DFT results

Within r2SCAN, GdCu2 (Imma) is found to have a magnetic moment of 0.00 μB/atom.
Within HSE06+D3, tin selenide (Pnma) is found to have a magnetic moment of 0.00 μB/atom.
Within r²SCAN+rVV10, YMg4Pd (Cmcm) is found to have a magnetic moment of 0.00 μB/atom.
Within r2SCAN, Ca4Ir8P7 (P21/m) is found to have a magnetic moment of 0.00 μB/atom.
Lu3Cu3Ga8 (Immm) was studied in r2SCAN, where its magnetic moment equals 0.00 μB/atom.
Lu8Bi7TaO32 (C2) was studied in r²SCANh, where its magnetic moment equals 0.00 μB/atom.
hafnium diantimonide (Pnnm) was studied in r2SCAN, where its magnetic moment equals 0.00 μB/atom.
Within r2SCAN, MgAl (P4/mmm) is found to have a magnetic moment of 0.00 μB/atom.
Within r2SCAN, Mg3Ag2Cd3 (P-62m) is found to have a magnetic moment of 0.00 μB/atom.
Within r²SCAN+rVV10, La4S2Br3 (P-3m1) is found to have a magnetic moment of 0.00 μB/atom.
Within r²SCAN+rVV10, CeZr6O14 (Pmm2) is found to have a magnetic moment of 0.00 μB/atom.
Within r²SCAN+D4, ScTeSe2 (Cmcm) is found to have a magnetic moment of 0.00 μB/atom.
Within r²SCAN+rVV10, YMgGa (P-62m) is found to have a magnetic moment of 0.00 μB/atom.
Within HSE06, Ca23SnGe4O32 (Amm2) is found to have a magnetic moment of 0.00 μB/atom.
Y2Sc3Pd4Si6 (Immm) was studied in r2SCAN, where its magnetic moment equals 0.00 μB/atom.
Ti3Si2 (P4/mbm) was studied in r²SCAN+rVV10, where its magnetic moment equals 0.00 μB/atom.
Within r2SCAN, K3Ho(PO4)2 (P21/m) (remark: 4f moments left out) is found to have a magnetic moment of 0.00 μB/atom.
Ca16Zr15WO48 (P-1) was studied in PBEsol (remark: the magnetic order is undecided), where its magnetic moment equals 0.03 μB/atom.
Hf15RuGe16 (Cm) was studied in r2SCAN, where its magnetic moment equals 0.00 μB/atom.
Within r2SCAN, BaNd2O4 (Pnma) (remark: 4f moments left out) is found to have a magnetic moment of 0.00 μB/atom.
NiIrSb6 (C2/m) was studied in r²SCAN+rVV10, where its magnetic moment equals 0.00 μB/atom.
ZrSi2O6 (C2/c) was studied in r²SCAN+rVV10, where its magnetic moment equals 0.00 μB/atom.
Within LDA, A15 niobium-tin (Pm-3n) is found to have a magnetic moment of 0.00 μB/atom.
Within r2SCAN, NiSi2P3 (Imm2) is found to have a magnetic moment of 0.00 μB/atom.
Within r2SCAN, Ba4Au7AlF32 (P1) is found to have a magnetic moment of 0.00 μB/atom.
Within r²SCAN+rVV10, In5Bi2Te (Cm) is found to have a magnetic moment of 0.00 μB/atom.
Sr16Nb7SbO24N8 (Amm2) was studied in r2SCAN, where its magnetic moment equals 0.00 μB/atom.
BaAu11In (C2/m) was studied in r2SCAN, where its magnetic moment equals 0.00 μB/atom.
calcium tantalum oxynitride (Pna21) was studied in r2SCAN, where its magnetic moment equals 0.00 μB/atom.
Within HSE06, Cu2GeSe2S (Cc) is found to have a magnetic moment of 0.00 μB/atom.
LaRu2AsN (Cmcm) was studied in r2SCAN, where its magnetic moment equals 0.00 μB/atom.
Ti5In2O2 (Imma) was studied in PBEsol, where its magnetic moment equals 0.00 μB/atom.